Computed values

compound  space group  method  theoretical bandgap energy [eV]
orthorhombic GaMg2PN4  Pmn2_1  DD-r²SCANH+SOC  4.96
Zr4Si5Ge3  Cm  DFT (PBEsol)  0.00